First-principles data

- ordered LaIn2.5Ga0.5 [#38]: r2SCAN meta-GGA unscreened free-carrier plasma energy ħω_p 3.61 eV, minimum Drude plasma frequency over polarization directions 2.78 eV, first (lowest) plasmon energy 12.00 eV, localized surface plasmon resonance quality factor −ε1/ε2 at 633 nm 0.57, solar absorptance of an opaque sample 34 %, luminous transmittance of a 10 nm thick film 21 %
- Nb4Ir5Zn [P4/mmm]: r2SCAN meta-GGA unscreened free-carrier plasma energy ħω_p 6.72 eV, minimum Drude plasma frequency over polarization directions 5.49 eV, first (lowest) plasmon energy 13.33 eV, solar absorptance of an opaque sample 37 %, luminous transmittance of a 10 nm thick film 14 %, spectral width of the hyperbolic regime 0.00 eV
- BaZn9Al4 [I4/mcm]: r2SCAN meta-GGA unscreened free-carrier plasma energy ħω_p 4.54 eV, minimum Drude plasma frequency over polarization directions 4.33 eV, first (lowest) plasmon energy 12.32 eV, localized surface plasmon resonance quality factor −ε1/ε2 at 633 nm 0.57, solar absorptance of an opaque sample 24 %, luminous transmittance of a 10 nm thick film 14 %
- ordered Zr3In0.5Al0.5 [#200]: r2SCAN meta-GGA unscreened free-carrier plasma energy ħω_p 3.43 eV, first (lowest) plasmon energy 15.79 eV, localized surface plasmon resonance quality factor −ε1/ε2 at 633 nm 0.30, solar absorptance of an opaque sample 34 %, luminous transmittance of a 10 nm thick film 21 %, mean imaginary part of the interband dielectric function from 800 to 2500 nm 57
- ScZnAl [#74]: r2SCAN meta-GGA unscreened free-carrier plasma energy ħω_p 4.91 eV, minimum Drude plasma frequency over polarization directions 4.79 eV, first (lowest) plasmon energy 14.27 eV, localized surface plasmon resonance quality factor −ε1/ε2 at 633 nm 0.18, solar absorptance of an opaque sample 41 %, luminous transmittance of a 10 nm thick film 30 %
- Sr2Pd6SnP [R-3m]: r2SCAN meta-GGA unscreened free-carrier plasma energy ħω_p 3.02 eV, minimum Drude plasma frequency over polarization directions 2.45 eV, first (lowest) plasmon energy 10.25 eV, solar absorptance of an opaque sample 47 %, luminous transmittance of a 10 nm thick film 31 %, spectral width of the hyperbolic regime 0.00 eV
- Zr2Fe3Sn [#194]: r2SCAN meta-GGA unscreened free-carrier plasma energy ħω_p 2.70 eV, minimum Drude plasma frequency over polarization directions 2.55 eV, first (lowest) plasmon energy 16.80 eV, localized surface plasmon resonance quality factor −ε1/ε2 at 633 nm 0.16, solar absorptance of an opaque sample 42 %, luminous transmittance of a 10 nm thick film 23 %
- SrMg2AuZn [I4mm]: r2SCAN meta-GGA unscreened free-carrier plasma energy ħω_p 5.93 eV, minimum Drude plasma frequency over polarization directions 5.85 eV, first (lowest) plasmon energy 9.38 eV, localized surface plasmon resonance quality factor −ε1/ε2 at 633 nm 1.3, solar absorptance of an opaque sample 24 %, luminous transmittance of a 10 nm thick film 35 %
- MgNi6ZnN2 [Fm-3m]: r2SCAN meta-GGA unscreened free-carrier plasma energy ħω_p 3.52 eV, first (lowest) plasmon energy 13.11 eV, localized surface plasmon resonance quality factor −ε1/ε2 at 633 nm 0.03, solar absorptance of an opaque sample 52 %, luminous transmittance of a 10 nm thick film 45 %, mean imaginary part of the interband dielectric function from 800 to 2500 nm 17
- BaAuAl2 [Cmcm]: r2SCAN meta-GGA unscreened free-carrier plasma energy ħω_p 4.07 eV, minimum Drude plasma frequency over polarization directions 3.14 eV, first (lowest) plasmon energy 8.66 eV, localized surface plasmon resonance quality factor −ε1/ε2 at 633 nm 0.04, solar absorptance of an opaque sample 46 %, luminous transmittance of a 10 nm thick film 35 %
- YZnIn [#44]: r2SCAN meta-GGA unscreened free-carrier plasma energy ħω_p 3.23 eV, minimum Drude plasma frequency over polarization directions 2.49 eV, first (lowest) plasmon energy 12.71 eV, solar absorptance of an opaque sample 46 %, luminous transmittance of a 10 nm thick film 28 %, spectral width of the hyperbolic regime 0.00 eV
- Sr2PtZn2 [C2/m]: r2SCAN meta-GGA unscreened free-carrier plasma energy ħω_p 3.34 eV, minimum Drude plasma frequency over polarization directions 2.80 eV, first (lowest) plasmon energy 9.93 eV, localized surface plasmon resonance quality factor −ε1/ε2 at 633 nm 0.62, solar absorptance of an opaque sample 38 %, luminous transmittance of a 10 nm thick film 43 %